## Mo4Cr5 (space group I4/mmm), no spin
DFT-r2SCAN results
cell volume per atom: 13.4 Å3/atom

## ZnH2C4O4 (space group C2/c, monoclinic), vanadium substituting for carbon
r2SCAN, against HSE06's band edges results
donor depth below Ec: 1.94 eV
acceptor ionization energy ΔEA from the valence band edge: 4.45 eV
depth of the defect's deepest level from the nearer band edge: 1.94 eV
defect emission peak energy: 2.09 eV
defect capture barrier Eb (classical): 1.65 eV

## yttrium germanide (Y5Ge6) (space group Cmmm, orthorhombic), (1 1 1) surface
DFT-r2SCAN results
surface formation energy: 0.89 J m-2

## cubic magnesium nitride
r2SCAN+rVV10 results
E_form: -0.96 eV atom⁻¹
experiment: formation enthalpy = -461.2 kJ/mol (298 K)

## calcium copper cobalt oxide (Ca15Cu16CoO32) (space group C2/m, monoclinic)
r2SCAN+U results
E_form: -1.97 eV atom⁻¹

## zirconium tantalum boride (ZrTa2B4) (space group Immm, orthorhombic), (1 1 4) surface
DFT-r2SCAN results
surface formation energy: 3.34 J m-2

## ruthenium hafnium silicide (Ru2HfSi) (space group Fm-3m, cubic)
DFT-r2SCAN results
net spin moment: 0.00 μB/atom

## Ag4Zn3Al2 intermetallic (space group P-1, triclinic), fluorine interstitial
DFT-r2SCAN results
F binding energy (one added atom): 2.54 eV
relaxation volume of one F interstitial: 14.5 Å^3
M_tot(host cell + one F atom) − M_tot(host cell): 0.00 μ_B

## CeIrGa (space group Pnma), neutral Ga vacancy
DFT-r2SCAN results
change in net magnetic moment per vacancy: -1.16 μ_B

## palladium sulfide (Pd13S2) (space group P-1, triclinic), (0 1 0) surface
RPBE results
electron work function: 4.80 eV

## TcFe5Al4 intermetallic (space group P4/mmm, tetragonal)
DFT-r2SCAN results
calculated VBM–CBM gap: 0.00 eV

## B1 Ni5 Si1(2 1 2) (space group P4/nbm, tetragonal), spin polarisation off
DFT-r2SCAN results
surface formation energy: 2.47 J m-2

## Rb1 S3 Sb1(0 0 1) (space group P21, monoclinic)
r2SCAN+rVV10 results
surface formation energy: 0.28 J m-2

## Cu1 In1 S4 Si1 (space group I-4, tetragonal)
DFT-HSE06 results
cell volume per atom: 22.1 Å3/atom

## iron indium silicide (Fe64InSi63) (space group Pm-3m, cubic)
DFT-r2SCAN results
net spin moment: 0.00 μB/atom

## δ-gallium(II) selenide (space group P63mc, hexagonal), magnesium substituting for gallium
a hydrogen-like model (on r2SCAN+rVV10's band mass) results
remark: a hydrogen-like estimate
acceptor ionization energy ΔEA from the valence band edge: 0.06 eV
depth of the defect's deepest level from the nearer band edge: 0.06 eV